First-principles data

The (100) surface of Pt2CuGa in I4/mmm (6.0 Å film) was studied in LDA, where its work function φ equals 5.17 eV. Within r2SCAN, Mg2CrRh5B2 in P4/mbm (remark: not the ground state) is found to have an a-axis lattice constant of 9.388 Å and a c lattice constant of 2.901 Å. the RuCo2Ni2 (1 0 0) surface in C2/m (d_slab = 7.2 Å) was studied in PBEsol, where its surface formation energy equals 2.76 J/m². Within TM, a bismuth substitutional on antimony (BiSb) in HfPdSb in Pnma (1 of 8 replaced) is found to have an average DOS within approximately ±0.4 eV of the Fermi level of 0.418 states/eV per atom. Y8ZnP3Te4 in R-3m was studied in r2SCAN, where its average DOS within approximately ±0.4 eV of the Fermi level equals 0.401 states/eV per atom. Within HSE06, a neutral vacancy on the sulfur sublattice (v_{S}) (next to 1 Nb and 2 V) in a sheet of VMoNbS6 (calculated in a cell of 27 atoms) (remark: doubtful: the k-points may have missed a band edge, or a crossing of bands) is found to have a calculated largest energy gap near the Fermi level of 0.489 eV and a calculated energy separation between the highest filled and lowest empty states of 0.489 eV. Hf4S7Te in Pm was studied in r2SCAN+D3(BJ), where its a-axis lattice constant equals 6.348 Å, its cell length b equals 3.665 Å and its c lattice constant equals 12.20 Å. Within rVV10, TaSnSe4 in C2/m is found to have an average DOS within approximately ±0.4 eV of the Fermi level of 0.389 states/eV per atom. A neutral O interstitial in InAlP2 in Pmm2 (24-atom cell, from the pure elements) was studied in HSE06 (remark: doubtful: it includes the strain energy of another functional's geometry), where its E_f equals -2.11 eV. Within LDA, a gallium substitutional on boron (GaB) in a sheet of AgBSe2 (1 of 8 replaced) (remark: doubtful) is found to have a VBM depth below vacuum of 5.55 eV. A sulfur substitutional on nitrogen (SN) (site 3 of 6) in In7N6As in P1 (1 of 12 replaced) was studied in r2SCAN, where its a-axis lattice constant equals 3.704 Å, its cell length b equals 8.199 Å, its c lattice constant equals 9.022 Å, its mean dopant–neighbour distance over the 4 closest atoms equals 2.543 Å and its change in average atomic volume equals 4.245 %. An iron substitutional on platinum (FePt) in a sheet of platinum disulphide (doped with 8.33% iron) was studied in TASK, where its net spin magnetization integrated over the cell equals 4 μ_B and its max. atomic spin moment ms equals 3.573 μ_B. Within HSE03, the (11-20) surface of Pb2CdSn2S5 in R-3m (6.1 Å film) is found to have a VBM depth below vacuum of 4.65 eV. The (100) surface of Ca2Ag in I4/mmm (3.7 Å film) was studied in HSE06 (remark: doubtful: it includes the strain energy of another functional's geometry), where its surface formation energy equals 0.68 J/m². A silicon substitutional on germanium (SiGe) (4-fold site) in Ca2CuZn4Ge3 in C222 (1 of 9 replaced) was studied in PBEsol, where its a-axis lattice constant equals 5.743 Å, its cell length b equals 5.739 Å, its c lattice constant equals 10.77 Å, its mean dopant–neighbour distance over the 4 closest atoms equals 2.450 Å and its change in average atomic volume equals -0.564 %. Within HSE06+D3(BJ), a freestanding sheet of BiIn3Sb2Te9 in Cm (2 monolayers) is found to have a calculated lowest direct band-gap energy E_dir of 0.755 eV.